DFT results

Formula & Case & Method & Remark & Hf 4f7/2 binding energy shift relative to the substrate peak [eV] \\
\hline
pristine (-111) facet of m-HfO2 & surface Hf atom (bonded to 6 O, and to Cl of the adsorbate; 0.8 Å below the adsorbate-free surface's top heavy atom; one of 4 alike) beside reacted NbCl5 (split into Cl4Nb (on Hf and O) and Cl (on Hf)), coverage 0.76 per nm² & PBEsol ΔSCF on r²SCAN+rVV10 geometries & its lab check passed, but had no case like this; other products may be lower; less sure for a transition metal in a compound & 0.03 \\